Simulation summary

1. zircon-type hafnium(IV) silicate, substitutional lead impurity at the hafnium site (Pb_Hf): r²SCAN Bader charge on Pb for defect charge state q = 0 2.37 e, Bader charge on Pb for defect charge state q = -1 1.92 e, Bader charge on Pb for defect charge state q = -2 1.51 e